Simulation summary

Within r2SCAN+rVV10, the ligand transfer O* + SOCl2 → O-SOCl* + Cl*, which hands Cl to a top Zr atom (originally bonded to 6 O) on clean m-ZrO$_2$($\bar{1}$11) (1.33 nm² cell) is found to have a Bader charge of the reacting Zr atom in the activated complex of 2.66 e, a Bader charge of the reacting O atom in the activated complex of -1.29 e, a Bader charge of the reacting S atom in the activated complex of 2.03 e and a Bader charge of the reacting Cl atom in the activated complex of -0.49 e.